First-principles data

PtAl2 in Fm-3m, Ta on Al's site | r²SCAN | Bader charge of Ta: 1.49 e | magnetic moment of Ta: 0 μB | relaxation volume: 5.3 Å³ | shortest Ta-Pt distance: 2.57 Å | shortest Ta-Al distance: 3.00 Å